With r2SCAN+rVV10, we obtain for Ag substituting for Fe (site 2 of 6) in MnFe9CoPt in P4mm (1 in 18) (remark: doubtful) a cell spin magnetic moment of 59.85 Bohr magnetons.

With r2SCAN+rVV10, we obtain for the Co_Ni defect in NiS6F2 in C2/m, monoclinic (1 in every 4 substituted) (remark: not the ground state) a cell spin magnetic moment of 9 Bohr magnetons and a max. atomic spin moment ms of 2.648 Bohr magnetons.

With r2SCAN+rVV10, we obtain for the Al_Ge defect in BaB2GeO6 in R-3, rhombohedral (1 in every 7 substituted) a cell spin magnetic moment of 1 Bohr magnetons and a max. atomic spin moment ms of 0.080 Bohr magnetons.

Calculations on the Ag_Ga defect in rock-salt gallium mononitride (1 in every 16 substituted) with DFT-PBEsol (remark: doubtful: the moment doesn't fit the electron count, so bands are partly filled on this k-mesh) yield a cell spin magnetic moment of 1.404 Bohr magnetons and a max. atomic spin moment ms of 0.347 Bohr magnetons.

With r2SCAN+D3(BJ)-ATM, we obtain for the Zn_Hf defect in CdI2-type hafnium(IV) sulfide (1 in every 9 substituted) (remark: doubtful: the moment doesn't fit the electron count, so bands are partly filled on this k-mesh) a cell spin magnetic moment of 0.917 Bohr magnetons and a max. atomic spin moment ms of 0.115 Bohr magnetons.

Calculations on a neutral O vacancy (4-fold site) in CdVO3 in Pnma (40-atom cell) with DFT (r2SCAN) yield a cell spin magnetic moment of 8 Bohr magnetons and a max. atomic spin moment ms of 0.799 Bohr magnetons.

Calculations on the neutral V_Ac defect in Cs2AcLaS4 in P2/m, monoclinic (supercell size: 32 atoms) with DFT (r2SCAN) yield a cell spin magnetic moment of 2.999 Bohr magnetons and a max. atomic spin moment ms of 0.319 Bohr magnetons.

Calculations on the P_O defect (3-fold site) in fergusonite lutetium orthoniobate in C2/c, monoclinic (1 in every 16 substituted) with r2SCAN+D3(BJ)-ATM yield a cell spin magnetic moment of 1 Bohr magnetons and a max. atomic spin moment ms of 0.407 Bohr magnetons.

Calculations on the neutral V_Cd defect (next to 2 S, 1 Se and 1 Te) in Cd6S2Se3Te in P31m, trigonal (supercell size: 36 atoms) with DFT (r2SCAN) (remark: doubtful: the moment doesn't fit the electron count, so bands are partly filled on this k-mesh) yield a cell spin magnetic moment of 1.25 Bohr magnetons and a max. atomic spin moment ms of 0.457 Bohr magnetons.

Calculations on the Mn_Li defect in layered lithium niobite (25% Mn-doped) with TASK yield a cell spin magnetic moment of 3.988 Bohr magnetons and a max. atomic spin moment ms of 3.895 Bohr magnetons.

Calculations on the neutral V_Hf defect (site 1 of 2) in ordered Hf0.5Zr0.25Ti0.25O2 in Pm, monoclinic (supercell size: 24 atoms) with AM05 (remark: doubtful: the moment doesn't fit the electron count, so bands are partly filled on this k-mesh) yield a cell spin magnetic moment of 2.141 Bohr magnetons and a max. atomic spin moment ms of 0.629 Bohr magnetons.

Calculations on the In_Zn defect in Ba3Zn2P4 in C2/m, monoclinic (1 in every 8 substituted) with vdW-DF-cx (remark: doubtful) yield a cell spin magnetic moment of 0.339 Bohr magnetons and a max. atomic spin moment ms of 0.033 Bohr magnetons.